Calculated properties

crystal, system, theory, remark, ⁶⁷Zn quadrupolar coupling constant C_Q [MHz], quadrupolar asymmetry
glassy InGaZnO4, "Zn atom (neighbours O at 1.95, 2.02, 2.04 and 2.24 Å; H at 1.82 Å; nearest metal In at 2.93 Å; 1.82 Å from the defect) at an O vacancy holding two H (charge 0; as two H on metals; the missing O was bonded to 2 In, 1 Ga and 1 Zn; nearest metals In at 2.1 Å, Zn at 2.2 Å, Ga at 2.3 Å, In at 2.6 Å and Zn at 3.0 Å)", HSE06 on r²SCAN geometries, such values missed their lab check; a learned potential made the glass, -13.9, 0.81